Calculated properties

HfGe (No. 225), aluminum on the germanium site, 1 of 16 replaced
functional: MACE-MPA-0 (machine-learned potential)
ΔE_sub: 1.4 eV

Cr23C6 (Fm-3m), Zr substituting for Cr (12-fold site), 1 in 23
functional: v2-sregTM
average DOS within approximately ±0.4 eV of the Fermi level: 0.858 states/eV per atom

rutile VO2 (P42/mnm), Rh substituting for V, 1 in 8
functional: HSE06
average DOS within approximately ±0.4 eV of the Fermi level: 0.072 states/eV per atom
spin polarisation near the Fermi level: 98.84 %
cell spin magnetic moment: 6 Bohr magnetons
largest local magnetic moment (spin contribution): 1.129 Bohr magnetons

MgZrRhZn (No. 216), tin on the magnesium site, 1 of 8 replaced
functional: r2SCAN
cell parameter a: 6.464 angstrom
avg. dopant–NN distance (8 neighbors): 2.835 angstrom
change in cell volume per atom: 0.376 %

YSe2 (P-1)
functional: PBEsol
Hill shear modulus: 23.36 GPa
Young's modulus E in the Hill approximation: 62.39 GPa
Poisson's ratio (Voigt–Reuss–Hill average): 0.336
longitudinal sound velocity v_l (polycrystalline): 4.205 km/s
transverse elastic wave velocity in the polycrystal: 2.092 km/s
θ_D from the mean sound velocity: 237.2 K

BiScTe3 (R3m)
functional: rev-vdW-DF2
atomic volume: 31 A^3/atom

NiPtBi2 (P-3m1)
functional: r²SCAN-L
calculated bandgap: 0.0 eV

(11-20)-oriented PtPd2Te6 surface (No. 148), 10.5 Å thick film
functional: PBEsol
surface energy γ: 0.6 J/m2